DFT results

[revTPSS] SrAl2TiO6 [P4/mmm], on the lattice of SrAl2HfO6: hole mass (harmonic mean over directions) = 0.614 m_e
[r²SCAN] HfZrO4 [Pc], +0.8% biaxial strain in the (001) plane: hole mass (harmonic mean over directions) = 1.743 m_e, energy relative to the unstrained cell = 1.840 meV/atom, mean in-plane stress, positive in tension = 3.626 GPa
[PBEsol] Ga₅Al₃N₈ [Cm, #8], -1.5% uniaxial strain along [001]: hole mass (harmonic mean over directions) = 0.688 m_e, energy relative to the unstrained cell = 2.352 meV/atom, uniaxial stress, positive in tension = -4.447 GPa
[r²SCAN] TaVO₅ [Pm, #6], at 6 GPa: hole mass (harmonic mean over directions) = 1.705 m_e
[PBE] ScFeTa₂O₈ [Imm2, #44] (remark: doubtful): hole mass (harmonic mean over directions) = 1.025 m_e
[PBE] InAl3O6 [R3]: hole mass (harmonic mean over directions) = 2.255 m_e, shear modulus (Hill average) = 108.4 GPa, Young's modulus (Hill average) = 275.4 GPa, elastic constant C11 = 384.7 GPa, elastic constant C12 = 151.0 GPa
[PBE] GeSi₂N₄ [Pm, #6], -2.4% biaxial strain in the (100) plane (remark: doubtful): hole mass (harmonic mean over directions) = 5.428 m_e, energy relative to the unstrained cell = 17.78 meV/atom
[PBE] rutile GeO2 [P42/mnm], -2% biaxial strain in the (001) plane: hole mass (harmonic mean over directions) = 1.266 m_e, energy relative to the unstrained cell = 8.626 meV/atom, mean in-plane stress, positive in tension = -6.989 GPa
[r²SCAN] YAl₄N₅ [C2/m, #12]: hole mass (harmonic mean over directions) = 0.514 m_e
[PBEsol] LaYNb₂O₈ [P2, #3]: hole mass (harmonic mean over directions) = 1.879 m_e
[r²SCAN] InGaO3 [Cm], -2.4% uniaxial strain along [010]: hole mass (harmonic mean over directions) = 3.980 m_e
[PBE] Mg₂GeSiN₄ [Pc, #7]: hole mass (harmonic mean over directions) = 1.496 m_e
[PBEsol] zinc-blende GaAs [F-43m]: hole mass (harmonic mean over directions) = 0.065 m_e [lab value: hole mass = 0.5 m_e (zinc blende)]
[PBE+D3] GeSiC₂ [P-4m2, #115]: hole mass (harmonic mean over directions) = 0.421 m_e
[r²SCAN] HfZrTi₂O₈ [P2, #3]: hole mass (harmonic mean over directions) = 1.960 m_e
[PBE] GeSi₉ [I-4, #82]: hole mass (harmonic mean over directions) = 0.209 m_e, shear modulus (Hill average) = 61.39 GPa, Young's modulus (Hill average) = 148.8 GPa, elastic constant C11 = 158.2 GPa, elastic constant C12 = 45.09 GPa
[revTPSS] MgZn₂O₃ [P3m1, #156] (remark: doubtful): hole mass (harmonic mean over directions) = 0.573 m_e
[PBEsol] Be₃ZnO₃Se [Pm, #6] (remark: doubtful): hole mass (harmonic mean over directions) = 0.414 m_e
[r²SCAN] Mg₂Zn₃O₅ [Imm2, #44], +0.5% biaxial strain in the (001) plane: hole mass (harmonic mean over directions) = 1.275 m_e, energy relative to the unstrained cell = 0.231 meV/atom, mean in-plane stress, positive in tension = 0.508 GPa
[PBEsol] InAlO3 [R-3]: hole mass (harmonic mean over directions) = 2.035 m_e
[mBJ] α-BiB₃O₆, +2.25% biaxial strain in the (100) plane, other dimensions held (remark: doubtful): hole mass (harmonic mean over directions) = 1.642 m_e
[vdW-DF] Sr₂LaRuO₆ [R-3, #148], +3% biaxial strain in the (11-20) plane, other dimensions held (remark: doubtful): hole mass (harmonic mean over directions) = 3.442 m_e
[r²SCAN] Pb2ZrSnS6 [Cm] (remark: doubtful): hole mass (harmonic mean over directions) = 0.826 m_e
[r²SCAN] sillimanite (Al2SiO5) [Pnma], +0.8% biaxial strain in the (100) plane: hole mass (harmonic mean over directions) = 2.462 m_e, energy relative to the unstrained cell = 1.240 meV/atom, mean in-plane stress, positive in tension = 2.640 GPa
[PW91] Na₂H₂SbI [Pm, #6] (remark: doubtful): hole mass (harmonic mean over directions) = 0.833 m_e
[vdW-DF-cx] Ba₂S₃ [I4₁md, #109], +4.5% uniaxial strain along [001], other dimensions held: hole mass (harmonic mean over directions) = 1.382 m_e, energy relative to the unstrained cell = 13.39 meV/atom, uniaxial stress, positive in tension = 3.157 GPa
[r²SCAN] La2Y2Lu2O9 [P3m1], +1.2% uniaxial strain along [0001] (remark: doubtful): hole mass (harmonic mean over directions) = 6.623 m_e
[PBEsol] MnSnTi₂O₆ [R3, #146] (remark: doubtful): hole mass (harmonic mean over directions) = 2.090 m_e
[BLYP+U] MgMnF₄ [Cmmm, #65] (remark: doubtful): hole mass (harmonic mean over directions) = 3.711 m_e
[PBE] PbTiO₂S [P4/mmm, #123] (remark: doubtful: the gap is so narrow that the bands may be inverted): hole mass (harmonic mean over directions) = 0.153 m_e
[PBE+D3(BJ)+SOC] InS, isolated sheet, -2.4% uniaxial strain along a shortest lattice vector (remark: doubtful): hole mass (harmonic mean over directions) = 3.616 m_e
[PBE] Pb₃Mg₂S₄Se [R3m, #160]: hole mass (harmonic mean over directions) = 0.265 m_e